Simulation summary

With r2SCAN+rVV10, we obtain for the (11-1) surface of Cs3P2 [C2/c] (remark: on (11−1), with the saddle 0.64 eV below the gas) a barrier to splitting gaseous H2O in the try's functional of 0.00 eV.